Simulation summary

the reaction AlH(CH3)2I* + Cu* → AlH(CH3)I* + Cu(CH3)* on Al/Cu-terminated η2-CuAl(001) (axes b < c < a) by harmonic transition-state theory on optB88-vdW//rev-vdW-DF2 (remark: the same calculation in rev-vdW-DF2 missed its lab check on barriers) → log₁₀(k$_1$/s⁻¹), forward step, per site with θ = 1 for each adsorbed reactant, T = 200 °C 3.3, log₁₀(k$_1$/s⁻¹), forward step, per site with θ = 1 for each adsorbed reactant, T = 300 °C 4.8, log₁₀(k$_1$/s⁻¹), forward step, per site with θ = 1 for each adsorbed reactant, T = 400 °C 5.9, log10 of the site-normalized backward rate constant in s⁻¹ at unit coverages, 300 °C 1.9
bare AlN(10-10), etch step *Al + *NH2 + HBr(g) → *Al-Br + NH3(g) (HBr turning NH2 into NH3; once the site has reacted with 2 HBr), 0.93 nm² cell by rev-vdW-DF2//r2SCAN+rVV10 (remark: not checked against measurements; other bonds change too) → ΔE on going from isolated reactants to isolated products at the preferred site among those tested 0.54 eV
RhAl [Pm-3m], Ta on Rh's site, rich limits set by the pure elements or spontaneous vacancies, ignoring other compounds by RPBE on r2SCAN geometries (remark: not checked against measurements) → heat of solution of bulk tantalum at the Rh-rich limit 3.01 eV, heat of solution of bulk tantalum at the Al-rich limit 1.42 eV
amorphous Ga-Zn oxide (Ga:Zn = 2:1), O atom (bonded to 3 Ga; 3.87 Å from the defect) at interstitial H (charge +1; as a hydroxyl; nearest metals Ga at 2.2 Å, Ga at 2.4 Å, Ga at 2.6 Å, Ga at 3.1 Å and Zn at 3.3 Å) by DFT (r2SCAN) (remark: such values missed their lab check; a learned potential made the glass) → ¹⁷O quadrupole coupling C_Q (eQV_zz/h) 5.01 MHz, electric-field-gradient (EFG) asymmetry η 0.89
Si(111), with one H on each top Si atom, etch step (*Si)GeH2(OH) + HF(g) + H2O(g) → *SiH + GeH2F(OH)(g) + H2O(g) (HF breaking the last Ge-Si back bond, with H2O as the proton's relay), 1.15 nm² cell by HSE06-D3(BJ)//r2SCAN+rVV10 (remark: its k-points omit Γ, so the gap may be too wide; the reference surface relaxed to a lower form) → calculated HOMO–LUMO gap of the thin slab before the step, including surface states 1.86 eV, highest occupied level of the slab relative to the vacuum level before reaction -5.56 eV, vacuum-aligned LUMO level of the starting slab -3.71 eV, calculated gap between the highest occupied and lowest unoccupied levels of the thin slab, surface states included, after the step and loss of any gaseous product 1.85 eV, vacuum-referenced energy of the slab's highest occupied state after reaction and desorption of any volatile product -5.27 eV, E$_{LUMO}$ − E$_{vac}$ of the slab (after the step, any gaseous product desorbed) -3.42 eV
O vacancy in the interfacial region of orthorhombic HfO$_2$(100) on amorphous Al$_2$O$_3$, 1.0 Å into the amorphous Al2O3 from interface 2, at a site bonded to 2 Al + 1 Hf by hybrid DFT (HSE06) (remark: one site in one model; this method missed its lab check) → isotropic 27Al hyperfine parameter at the most spin-polarized atom in charge state +1 618.5 MHz
hydroxylated monoclinic HfO2(001), with 7.6 bridging OH per nm², reaction O-H* + BCl3 → O-BCl2* + HCl (first ligand exchange), 1.06 nm² cell by rev-vdW-DF2//r2SCAN+rVV10 (remark: not checked against measurements) → adsorption energy E$_{ads}$ of the reactant (negative = exothermic) -1.81 eV, energy of reaction ΔE$_r$ (reactants and products both separated) -1.51 eV, ΔE$_{rxn}$ from separated reactants to products still adsorbed on the surface -1.98 eV, E$_{des}$ of the gas-phase product 0.47 eV
amorphous ternary oxide containing indium and zinc in a mole ratio of 1 to 2, Zn atom (bonded to 4 O at 1.94 to 2.02 Å), defect-free, quenched sample 7 by LAK on r2SCAN geometries (remark: such values missed their lab check; a learned potential made the glass) → ⁶⁷Zn quadrupolar coupling constant C_Q 24.5 MHz
Ti at the Σ9 (114)[1$\bar{1}$0] symmetric tilt grain boundary in fcc Ir, substituting for Ir, 0.8 solute atoms per nm² by PBEsol + spin-orbit coupling + Landauer transport (remark: the same calculation in r2SCAN missed its lab check on pure metals' clean boundaries; a lower structure may exist; may not be converged) → segregation-induced change in GB specific resistance 0.037 fΩ m², areal resistance 0.622 fΩ m², mean electron reflectivity 54.7 %, Landauer conductance per unit cross-sectional area 0.8803 ×10¹⁵ S/m²
WN [Pm$\bar{3}$m, #221], migration of the osmium interstitial by DFT (r2SCAN) → q$_{Bader}$(Os) at the transition state 0.57 e, magnetic moment of Os at the transition state 0 μB, relaxation volume ΔV$_{rel}$ at the transition state 13.2 Å3, nearest osmium-nitrogen distance at the transition state 2.09 angstrom, nearest osmium-tungsten distance at the transition state 2.67 angstrom
GaAs, Ga$_{As}$–N$_{As}$ pair, charge -1, spin 1/2, about C1 symmetry, nucleus: As with 4 Ga at 2.44 to 2.59 Å, 3.81 Å from the atom with the most spin by DD-PBE0 on HSE06 geometries → quadrupole coupling constant e²qQ/h of ⁷⁵As -13.1 MHz, spin density integrated over the atom's Voronoi cell 0.042 electrons
isolated Se atom on free-standing pristine single-layer 1H-WS$_2$ by HSE06-D3(BJ) on r2SCAN+rVV10 geometries (remark: barely checked against measurements) → E(host) + E(free atom) − E(host + atom) at the lowest-energy site 1.46 eV